| crystal | space group | system | functional | out-of-plane strain ε⊥ for the (0001) orientation [%] |
|---|---|---|---|---|
| ordered Mg₀.₅Zn₀.₅S₀.₂₅Se₀.₇₅ | P3m1, #156 | +0.5% (0001) biaxial strain | PBEsol | -0.389 |
| Co₂Ir | P3̄m1, #164 | +0.8% (0001) biaxial strain | PBEsol | -0.557 |
| ZrSiC₂ | P6₃mc, #186 | +1.5% (0001) biaxial strain | PBE | -0.789 |
| low quartz (silicon(IV) oxide) | - | +1% (0001) biaxial strain | PBE | -0.218 |